Simulation summary

* Rb3KZn2Sn2 (Pm): hybrid DFT (HSE06) theoretical direct band gap 0.96 eV, theoretical band gap including spin-orbit coupling 0.77 eV, theoretical minimum vertical band gap in the presence of SOC 0.96 eV
* Pu2BrF4 (R-3m): r2SCAN+U NN Pu–F separation 2.41 Å, NN Br–F separation 3.28 Å
* Rb2Ti4O9 (rubidium tetratitanate) (C2/m, monoclinic): DFT (r2SCAN) ΔEf -3.1 eV per atom
* La6FeNiIn2 (I4mm, tetragonal): DFT (r2SCAN) crystal density 6.48 g/cm^3
* Cr2IrC (P63/mmc, hexagonal): DFT (r2SCAN) R(450 nm) 66 %, R(550 nm) 66 %, R(633 nm) 64 %, R(650 nm) 64 %
* Mg3Al13 (Amm2, orthorhombic): DFT (r2SCAN) number of 3p electrons per aluminum atom in filled states 2.2, occupied Al 3p band centre relative to EF -4.04 eV
* Cm6WO12 (R-3): DFT (r2SCAN) separation of the two highest valence bands in the VBM spin channel 0.00 eV
* Ta4VMo (P4/mmm): DFT (r2SCAN) NN Ta–V separation 2.75 Å, NN Ta–Mo separation 2.78 Å
* Y3NiAl5 (P-62m, hexagonal): DFT (r2SCAN) single-crystal elastic constant C11 158 GPa, single-crystal elastic constant C12 45.3 GPa, single-crystal elastic constant C13 56.8 GPa, single-crystal elastic constant C33 147 GPa, single-crystal elastic constant C44 91.2 GPa
* La2Pt4AgSb3 (P-4m2, tetragonal): DFT (r2SCAN) atomic volume 22 Å³ per atom
* Cs2SrCaAs2 (P-4m2, tetragonal): r2SCAN+rVV10 NN Ca–As separation 3.04 Å, NN Sr–As separation 3.04 Å, NN Cs–As separation 3.63 Å
* Ba2Ag3Ge (Pmm2, orthorhombic): DFT (r2SCAN) Ba 5d partial density of states at the Fermi level per eV per Ba atom 0.70, Ag 4d partial density of states at the Fermi level per eV per Ag atom 0.060, Ge 4s partial density of states at the Fermi level per eV per Ge atom 0.039, Ge 4p partial density of states at the Fermi level per eV per Ge atom 1.47
* BaNiF6 (barium hexafluoronickelate(IV)) (R-3m, rhombohedral): r2SCAN+U energy separation ΔE to the next valence band 0.00 eV
* Rh4Ir2Pd (R-3m, rhombohedral): DFT (r2SCAN) NN Rh–Ir separation 2.67 Å, dNN(Pd–Pd) 2.71 Å
* Cs3PCl7 (P4/mbm): r2SCAN+rVV10 valence-band hole effective mass within the ab plane 14 m0, effective hole mass along the crystallographic c axis 31 m0
* Sr2CuNpO6 (C2/m): hybrid DFT (HSE06) theoretical direct band gap 3.16 eV
* (C6H18N2)Cl2 (P-1, triclinic): r2SCAN+rVV10 shifted to the HSE06 gap refractive index extrapolated to infinite wavelength 1.62, optical permittivity ε_opt 2.61, refractive index at a wavelength of 589 nm 1.63, birefringence Δn at long wavelengths 0.034, optical anisotropy Δn (589 nm) 0.037, νd 59
* Rb3SrCe2S6 (C2/m, monoclinic): r2SCAN+rVV10 maximum local spin magnetic moment μ_spin within a sphere 0.56 Bohr magnetons
* BaMg2O3 (Immm, orthorhombic): GW (G₀W₀@r2SCAN) theoretical band gap 5.6 eV
* ZrNbCo (Fddd, orthorhombic): DFT (r2SCAN) hyperbolic bandwidth 0.00 eV, average interband ε₂ between 800 and 2500 nm 66
* Sr2Pd3Al4Ge (P-4m2): DFT (r2SCAN) intraband plasma frequency 4.32 eV, r.m.s. Fermi speed 5.25 ×10⁵ m/s, ρ0 × λ 15.1 ×10⁻¹⁶ Ω m², smallest principal plasma frequency 1.83 eV, maximum plasma frequency 5.13 eV, ρλ product along the best axis 10.8 ×10⁻¹⁶ Ω m²
* Hg3CrO5 (Pca21, orthorhombic): r2SCAN+U atomic volume 16 Å³ per atom
* CaRh3O4 (Pm-3n, cubic): DFT (r2SCAN) EFG tensor eigenvalue Vzz for Ca 0.00 ×10²¹ V/m², EFG tensor eigenvalue Vzz for O -8.88 ×10²¹ V/m², EFG asymmetry parameter η at the O site 0.00, magnitude of CQ(O) 5.50 MHz, highest zero-field quadrupole resonance frequency of the O nuclei 1.65 MHz
* Fe3Pd2Pt (Cmmm, orthorhombic): DFT (r2SCAN) logarithmic volume derivative of the magnetic moment 0.34, bulk modulus 191 GPa